Computed values

Compound & Symmetry & Case & Theory & Remark & Result \\
\hline
amorphous In-Ga-Zn oxide (In:Ga:Zn = 2:1:3) & - & Zn atom (neighbours O at 1.94, 1.94, 1.98, 2.05 and 2.50 Å; nearest metal Ga at 2.78 Å), defect-free, quenched sample 4 & HSE06 ΔSCF on r2SCAN geometries & not checked against measurements; a learned potential made the glass & Zn 2p XPS binding energy shift vs. the mean over Zn atoms in the defect-free film 0.04 eV \\
aqueous [WO2(C3H4O3)(OH)(H2O)]⁻ & - & distorted octahedral, singlet, ligand bound by 1 alcohol O and 1 carboxyl O; ligand, in any protonation state: L-lactate & B3LYP-D4/C-PCM with no outer waters & - & highest ν_harm 3828 cm^-1 \\
Nb & Im-3m, no. 229 & diffusion of interstitial silver & RPBE on r2SCAN geometries & the same calculation in r2SCAN missed its lab check & energy of the highest transition state relative to the substitutional impurity 3.85 eV \\
near-interface V_C for SiO2 on polar-face 4H-SiC (model 3) & - & z = 0.7 Å on the 4H-SiC side of interface 2 (C-face (000-1) 4H-SiC against SiO2), bonded to 4 Si atoms & HISS & one site in one model; shallow levels aren't counted; the defect moves or rebonds away from this site; includes a wider rearrangement of the stack & equilibrium charge state for E_F = E_VBM of 4H-SiC 2 e; stable charge q for a Fermi energy at the 4H-SiC conduction-band edge 0.00 e \\
surface reaction MoO2Br2* + SiCl3* → MoO2Br* + SiBrCl3* on the mixed Mo/Si-terminated (110) surface of tetragonal MoSi2 & - & - & r2SCAN+rVV10//rev-vdW-DF2 & this method puts whole depositions too far uphill & reaction energy with each species adsorbed separately 0.62 eV \\
amorphous 1:3:2 indium-gallium-zinc oxide & - & O atom (bonded to 2 Ga and 1 Zn; 3.52 Å from the defect) at an O vacancy (charge 0; the missing O was bonded to 2 Ga and 2 Zn; nearest metals Zn at 1.5 Å, Ga at 1.5 Å, Zn at 2.3 Å, Ga at 2.3 Å and Ga at 3.5 Å) & LAK on r2SCAN geometries & such values missed their lab check; a learned potential made the glass & ¹⁷O quadrupole coupling constant (C_Q) 4.07 MHz \\
aqueous [Fe(C5H11NO2S)(OH)(H2O)4]²⁺ & - & octahedral, sextet, ligand bound by 1 carboxyl O, protonated at amine N; ligand, in any protonation state: L-methioninate & B3LYP-D4/C-PCM with no outer waters & - & O–H bond length for the most positively charged H 0.972 Å; zero-point energy (ZPE) 734.5 kJ/mol; coordination number of iron 6 \\
breaking of the Si-O bond in a cluster model of SiO2, Si(OH)F2-OSiH3, by H3PO4 with H3O⁺ participation in the aqueous phase & - & associative route in 1 M pre-associated etchant with 3 extra explicit solvent waters & ωB97M-V/C-PCM//B3LYP-D4 & this method missed its lab check & free energy of activation ΔG_act (25 °C, max. rise from reactants or any prior minimum) 81.8 kJ/mol; log10 of the pseudo-first-order Eyring rate constant per bond in s⁻¹ at 25 °C and 1 mol/L preassociated etchant -1.5 \\
wurtzite AlN alloyed with Li and Si at 2.08% and 4.17% of the cation sites, respectively & - & 0 GPa, one Al45Si2LiN48 quasirandom supercell, spatially uniform +P to −P switching through P6_3/mmc & r2SCAN+rVV10 & - & V_TS per cation 19.47 Å³; (c/a)_TS 1.299; theoretical band-gap energy (at the transition state) 3.84 eV \\
loss of one H atom from adsorbed SiHBr2 to the W(110) surface, leaving SiBr2* and H* & - & - & harmonic transition-state theory on optB88-vdW//rev-vdW-DF2 & the same calculation in rev-vdW-DF2 missed its lab check on barriers; a reactant or product has no intact minimum; further bonds break past the saddle & 200 °C forward rate constant, log10(k/s⁻¹) 12.5; 300 °C forward rate constant, log10(k/s⁻¹) 12.7; 400 °C forward rate constant, log10(k/s⁻¹) 12.8 \\
monolayer SnS in the SnS-type structure & - & at +2% strain along the zigzag axis with the other axis held, in a form that is relaxed from a start with the two planes slid opposite ways, and the metals close together between the chalcogens, on the polar form's lattice & DFT (LDA) & not checked against measurements; the polar form has no barrier to reversal & relative energy (polar phase set to zero) 485.42 meV per 4-atom cell \\
second TS in the cleavage of the Si-N bond of Si(NHSiH3)(NH2)2-NHSiH3 by H3PO4 with H3O⁺ in water (cluster model of Si₃N₄) & - & 3 further explicit waters, etchant at 1 mol/L, its parts already together, associative path; at this point: H transfer & B3LYP-D4/C-PCM & - & Si–N(leaving group) distance 1.803 Å; magnitude of the imaginary wavenumber 981 cm^-1 \\
adsorbate-free β-Si3N4(0001) & - & Cl atom (in Cl4Si2; bonded to Si, and to Si of the surface; Cl-Si 2.22 Å, Cl-surface Si 2.33 Å) of reacted Si2Cl6 (split into Cl4Si2 (on N and Si) and 2 × Cl (on Si)), adsorbed at a surface density of 0.67 × 10¹⁴ per cm² & r2SCAN ΔSCF on r2SCAN+rVV10 geometries & not checked against measurements; the surface is metastable, as it has a lower form; other products may be lower & Cl 2p3/2 BE shift (reference: Cl attached to Si in Si2Cl6 vapor) -0.40 eV; initial-state contribution to the Cl 2p3/2 core-level shift relative to Cl bonded to Si in gas-phase Si2Cl6 1.17 eV; core-hole screening part of the Cl 2p3/2 CLS relative to Cl bonded to Si in an isolated Si2Cl6 molecule -1.57 eV \\
SiO2(101) (α-cristobalite, 4.9 single silanols/nm²) & - & band of the wag of CH2 bonded to C and O (the lower in wavenumber of 2 such; one mode per cell) at the reacting site after the step O-HfCl3* + glycol → O-HfCl2(OCH2CH2OH)* + HCl (earlier: HfCl4 binds at O-H and loses Cl as HCl), slab model with a cell area of 1.6 nm² & rev-vdW-DF2 & such values missed their lab check in r2SCAN+rVV10; the product may have lower forms & ω_harm 1337 cm^-1 \\
MoF5 adsorbed on Si-terminated Mo3Si(110) precovered with 17.7 Mo per nm² & - & 1.35 nm² cell & rev-vdW-DF2 & this method missed its lab check on clean surfaces; an adsorbed state may be short-lived; it may split as it lands & adsorption energy (negative values indicate binding) -5.76 eV \\
the gas-phase dissociation W(CO)5(py) → W(CO)4(py) + CO & - & py: pyridine & B2GP-PLYP-D3(BJ)//ωB97X-D3(BJ) & not checked against measurements & 0 K bond dissociation energy 1.88 eV \\
monoclinic HfO2 & P21/c & Ca on Hf's site next to Ta on Hf's site, charge -1, atom: Ta with 7 O at 1.90 to 2.24 Å, part of the defect & DFT-r2SCAN & - & Ta Bader charge q (ground state) 2.92 e \\
[Ag(C3H4N2)2]⁺ in aqueous solution & - & linear, singlet, ligand bound by 2 ring N, protonated at ring N ×2; ligand, in any protonation state: imidazole & ωB97M-V/SMD//B3LYP-D4 with no outer waters & - & HOMO level -9.291 eV; orbital energy of the possibly diffuse LUMO 0.878 eV; implicit-solvent free energy of solvation -196.5 kJ/mol; dipole moment relative to the centre of mass 3.84 D \\
diamond cubic Si & Fd-3m, no. 227 & In_Si–Pt_Si, minimum-energy configuration at every charge state & DFT-r2SCAN & the spin is unsure & algebraically smallest eigenvalue of P_ij, the elastic dipole tensor, in the -1 charge state with E_F at the valence-band edge (positive if the crystal expands) -1.2 eV; P_2 (principal elastic dipole components ordered P_1 ≤ P_2 ≤ P_3, positive = expansive), q = -1, E_F = E_VBM 1.3 eV; most positive principal value of the elastic dipole tensor for charge state -1, Fermi level pinned at the VBM (positive for an expansive defect) 17.0 eV \\
a-In-Ga-O (cation ratio In:Ga = 1:1) & - & O atom (bonded to 3 In and 1 Ga at 1.88 to 2.36 Å) (the lower in coupling of 2 such), quenched, defect-free, sample ID 7 & HSE06 on r2SCAN geometries & such values missed their lab check; a learned potential made the glass & ¹⁷O quadrupole coupling constant (C_Q) -2.34 MHz \\
gaseous MnEt(CO)5⁺ & - & doublet, cation of: pentacarbonyl(ethyl)manganese & ωB97X-D3(BJ) & - & zero-point vibrational energy 2.899 eV \\
cubic diamond (C) & - & O_C–O_C, charge -1, Cs but nearly C2h symmetry, atom: the defect's O with the shorter distance to its nearest C, with 2 C as neighbours & DFT-r2SCAN & - & C–O–C bond angle 128 ° \\
an extra Sb atom in amorphous AlN & - & charge +2, mean over cells' lowest sites & DFT-r2SCAN & a learned potential made the glass & atoms-in-molecules (AIM) charge on Sb 0.87 e; net spin moment 1 μ_B \\
wurtzite ZnO alloyed with Li and B at 4.17% and 4.17% of the cation sites, respectively & - & zero stress, single Zn44Li2B2O48 SQS, lowest-energy unconstrained switching path found, 48 f.u. reversed & r2SCAN+rVV10 & not checked against measurements & ΔE_sw (switching barrier) 61.5 meV per formula unit \\
amorphous In-Ga-Zn oxide (In:Ga:Zn = 4:2:3) & - & O atom (bonded to 1 In and 2 Ga; to 3 In and 1 Ga without the defect; 2.78 Å from the defect) at an O vacancy with one H 2.8 Å away (charge -1; as H on metal; the missing O was bonded to 3 In; the metals nearest to the vacant site are In at 1.9 Å, In at 2.0 Å, In at 2.5 Å, In at 3.1 Å and In at 3.2 Å) & DFT-r2SCAN & not checked against measurements; a learned potential made the glass; metals trap two of the electrons, and in HSE06 such forms are almost never as stable as charge +1; without the cell's charged background, about 0.2 eV higher per unit of positive charge; with the core hole its sign may differ & O 1s binding energy shift in the initial-state approximation, relative to the O mean in the pristine film -0.79 eV; initial-state O 1s core-level shift (CLS) from the same atom's binding energy in the pristine structure -0.52 eV \\
β-ZrF4(100) bearing one additional ZrF4 unit & - & reaction Zr(N2H4)* + N2H4(g) → Zr(N2H4)2* at the added Zr atom (originally bonded to 6 F), in-plane supercell area: 1.54 nm2 & HSE06-D3(BJ)//r2SCAN+rVV10 & not checked against measurements; a state may be metastable & reaction energy of ligand uptake -1.30 eV \\
Si3N4 on the polar faces of Al0.25Ga0.75N & - & Si atom (bonded to 1 H at 1.42 Å and 3 N at 1.75 to 1.78 Å; bonded to the added H; 5.7 Å into the amorphous Si3N4 from the interface at the metal face (0001) of Al0.25Ga0.75N) at interstitial H (charge -1; 5.4 Å into the amorphous Si3N4 from the interface at the N face (000-1) of Al0.25Ga0.75N) in a stack & DFT-HSE06 & one small model of the interface; includes a wider rearrangement of the stack & net charge on Si from ground-state IAO population analysis 1.25 e \\
amorphous 1:1:4 indium-gallium-zinc oxide & - & In atom (bonded to 6 O; 3.56 Å from the defect) at an O vacancy with one H 3.6 Å away (charge -1; as H on metal; the missing O was bonded to 2 In and 2 Zn; the metals nearest to the vacant site are In at 1.8 Å, In at 2.1 Å, Zn at 2.3 Å, Zn at 2.4 Å and In at 3.5 Å) & LAK on r2SCAN geometries & such values missed their lab check, which had only other elements; a learned potential made the glass; it may ionize in a larger cell; metals trap two of the electrons, and in HSE06 such forms are almost never as stable as charge +1 & ¹¹⁵In C_Q 189 MHz \\
ordered Hf0.5Zr0.5O2 & Pc, no. 7 & C_O–Y_Zr, polar orthorhombic phase, Hf and Zr in alternate (001) planes, charge 0, spin 1/2, on the O site with 2 Hf and 1 Zr at a mean 2.11 Å, about C1 symmetry, nucleus: O with 2 Zr at 2.03 to 2.11 Å and 1 Hf at 2.24 Å, 2.75 Å from the atom with the most spin & DD-PBE0 on HSE06 geometries & this charge is never the stable one & ¹⁷O isotropic hyperfine coupling constant -8.99 MHz; ¹⁷O anisotropic HFCC A_aniso (A∥ = A_iso + 2A_aniso) -3.39 MHz; ¹⁷O quadrupole coupling constant 1.40 MHz; net unpaired spin inside the atomic Voronoi polyhedron 0.024 electrons \\
amorphous phase of Si4O5N2 & - & reaction Si-N + HCl → Si-Cl + H-N of one molecule with one Si-N bond, for one typical Si–N bond of length 1.73 Å, Si bound to 2 O and 2 N, departing N bound to 3 Si, Si–N–Si angles of 107° and 129° to this bond & PBE0-D3(BJ) on r2SCAN+rVV10 geometries & a learned potential made the glass; the attacked bond doesn't fully break & theoretical zone-center band gap of the transition-state supercell 5.87 eV; theoretical supercell band gap at Γ in the product state 6.18 eV \\
interstitial O near the a-Al2O3/a-In3GaZn2O8 interface & - & 2.7 Å into the amorphous In3GaZn2O8 from interface 1, bonded to 1 In + 1 O + 1 Zn at charge +1, bonded to 2 Ga + 1 In at charge -2 & DFT-r2SCAN & one site in one model; a metastable level in HSE06; the glass itself may hold the carrier; the defect moves or rebonds away from this site; not converged with the cell's size; the same calculation in HSE06 missed its lab check & (0/-1) charge transition level above the a-In3GaZn2O8 VBM 1.03 eV \\
gaseous Co(NO) & - & name: nitrosylcobalt & binary-encounter-Bethe (BEB) theory on Hartree-Fock orbitals with an ωB97M-V threshold & not checked against measurements; its ionization threshold is unsure; Hartree-Fock's electronic state differs from DFT's, so it's rougher; a ground state's spin is unsure; spin-contaminated; lacks the spin-orbit correction & electron-impact total ionization cross section (TICS) at 8 eV 0.0379 Å²; electron-impact total ionization cross section (TICS) at 10 eV 0.449 Å²; electron-impact total ionization cross section (TICS) at 12 eV 0.969 Å²; electron-impact total ionization cross section (TICS) at 15 eV 1.75 Å²; electron-impact total ionization cross section (TICS) at 20 eV 2.91 Å²; electron-impact total ionization cross section (TICS) at 30 eV 4.70 Å² \\